Computed values

1. Cd4 Pb1 S3 Se2 (space group C2/m), Cd-site Mn (Mn_Cd) (next to 3 S and 3 Se), on 1 of 12 sublattice sites: r²SCAN net spin magnetic moment per cell 5 μB, largest single-site spin moment (m_max) 4.512 μB